Simulation summary

According to r²SCAN, Al$_3$As$_2$P (No. 44) ((001) plane strained biaxially by +3%, remaining dimensions unchanged) has an avg. NN distance r$_{NN}$ of 2.448 Å, a shortest center-to-vertex distance in the P coordination polyhedron of 2.419 Å and a longest P–X distance (X = first-shell neighbor) of 2.442 Å.
At the r²SCAN level, Mg5S2Te3 (I-4m2) (+1.8% shear strain between [110] and [001]) shows an avg. NN distance r$_{NN}$ of 2.631 Å, a shortest center-to-vertex distance in the Mg coordination polyhedron of 2.487 Å and a longest Mg–X distance (X = first-shell neighbor) of 2.780 Å.